DFT-r2SCAN predicts that the N_i–N_i defect pair in Mo (No. 229) (108-site cell, pair separation 3.07 Å, 2 common host neighbours, 6 Mo neighbours for each N) (remark: not checked against measurements; the interaction reaches far, so further shells and periodic images may matter) has a binding energy of the complex (positive if association is favoured) of 0.218 eV. PBEsol on rescaled r2SCAN geometries predicts that the Cl-H pair (Cl off-centre on a vacant Ru site and interstitial H) in Ru (P63/mmc) (96-site supercell, 2.13 Å apart, sharing no host neighbours, Cl beside 3 Ru, H beside 3 Ru) (remark: not checked against measurements; may include binding to the vacancy beside Cl) has a binding energy of the complex (positive if association is favoured) of 0.179 eV.